Computed values

Task: estimate the rev-vdW-DF2 result for solid Mg(tmeda)(hfac)2 (molecular crystal, space group C2/c, 2 formula units per primitive cell).
Answer: d_avg(Mg–O) 2.064 Å, d_avg(Mg–N) 2.235 Å, shortest F···H contact between neighbouring molecules 2.47 Å, shortest F···F contact between neighboring molecules 2.76 Å and shortest F···C contact between neighbouring molecules 3.18 Å